Computed values

Crystal & Case & Functional & Remark & ν̃_harm [1/cm] & Harmonic freq. (deuterated, H → D) [1/cm] \\
\hline
amorphous SiO2 with 4.1 OH/nm² & band of the Hf-N stretch of N bonded to two C and Hf (mixed with the N-C stretch of CH3 bonded to N; one mode per cell) at the reacting site before the step (O)2Hf(NEtMe)2* + H2O → (O)2Hf(NEtMe)(OH)* + HNEtMe (earlier: Hf(NEtMe)4 binds at O-H and loses NEtMe as HNEtMe, then the grafted group loses NEtMe as HNEtMe to another O-H), supercell cross-section 1.5 nm² & r2SCAN+rVV10 & such values missed their lab check in r2SCAN+rVV10; one small patch, and a learned potential made the glass & 540 & 486 \\